We ran r²SCAN on rhombohedral scandium nickel platinum selenide Sc$_4$Ni$_3$PtSe$_{14}$ (R-3m, No. 166) and found that its energy of mixing from Sc2Ni2Se7 and Sc2Pt2Se7 in the Fd-3m structure is 3.935 meV/atom.

When orthorhombic scandium nickel platinum selenide Sc$_2$NiPtSe$_7$ (Imma, No. 74) is calculated with GGA-PBEsol, the energy of mixing from Sc2Ni2Se7 and Sc2Pt2Se7 in the Fd-3m structure is 5.220 meV/atom.